Calculated properties

compound; symmetry; system; method; remark; result
monoclinic PbCd2ZnSe4; Pm; +1.2% equibiaxial strain in (001); r2SCAN; -; lowest zone-centre optic mode frequency (negative when imaginary) 22.49 cm^-1
tetragonal ordered Mg0.25Cd0.25Zn0.5S; I-42m; +0.75% axial strain in the [110] direction; PET-OMAD-S+D3(BJ) (machine-learned potential); -; "energy relative to the unstrained structure 0.232 meV per atom; uniaxial stress σ (positive in tension) 0.488 GPa"
HfSTe; C2/m; -; PBEsol+SOC; -; electronic DOS in a window of about ±0.2 eV centered on the Fermi energy 0.152 states/eV per atom
orthorhombic Ru2RhNiAl4; Pmm2; -3% strain along the [100] axis, no transverse cell relaxation; PBEsol; doubtful: the average over energy may be far from the value at the Fermi level itself, and can even change the other way; electronic DOS in a window of about ±0.2 eV centered on the Fermi energy 0.257 states/eV per atom
orthorhombic HfTaC2; Pmmn; -; r2SCAN; -; atomic volume 11.7 Å3/atom
Zn3S2Se; Cmc21; -; HSE06; -; calculated E_g^dir 3.106 eV
Mg2IrAl3; R-3m; -; HSE06; doubtful: it includes the strain energy of another functional's geometry; formation energy from the elements -0.46 eV/atom
orthorhombic Hf2ZrPd3Zn6; Imm2; -; PBEsol; -; B_0 142 GPa